| formula | system | method | remark | ETS − E(lowest state of the molecule beside the bond) [eV] |
|---|---|---|---|---|
| a-TeO2 | reaction Te-O + NH3 → Te-NH2 + H-O of one molecule with one Te-O bond, via the lowest-energy TS located among the bonds studied | PBE0-D3(BJ) on r2SCAN+rVV10 geometries | barely checked against measurements; a learned potential made the glass; probably about 0.2 eV too low, to judge by coupled cluster on molecules | 0.53 |